[PET-MAD-S 1.6 (machine-learned potential)] Ti₂NbN₃ (titanium niobium nitride) (Immm, #71), -3% biaxial strain in the (010) plane, other dimensions held: energy difference ΔE with respect to the unstrained lattice = 42.53 meV/atom, average in-plane stress (σ_xx + σ_yy)/2 (tensile > 0) = -24.94 GPa
[DFT-HSE06] NbInF3 (Pm-3m) (remark: doubtful: the cell is unstable against strain in DFT): C11 = -23.37 GPa, C12 = 129.2 GPa, C44 = -124.2 GPa
[PET-OMAD-S (machine-learned potential)] Be2Si2P3Bi (C2): bulk modulus B = 81 GPa
[DFT-r2SCAN] RhIn2 (Fmmm): N(E) within ~0.4 eV of E_F = 0.481 states/eV per atom, VRH shear modulus G = 42.26 GPa, VRH Young's modulus = 111.9 GPa, E − E(Fm-3m) = -3.52 meV/atom, VRH Poisson's ratio = 0.324, polycrystalline longitudinal elastic wave velocity v_l = 4.311 km/s